DFT results

HSE06 hybrid DFT gives interstitial O near the interface of amorphous Al2O3 on amorphous InGaZn4O7 (2.5 Å into the amorphous InGaZn4O7 from interface 2, bonded to 3 In at charge 0, bonded to 3 In at charge -2) (remark: one site in one model; shallow levels aren't counted; includes a wider rearrangement of the stack; the defect moves or rebonds away from this site) a stable charge state at the VBM of amorphous InGaZn4O7 of 0.00 e and a stable charge state with the Fermi level at the conduction band minimum of a-InGaZn4O7 of -2 e.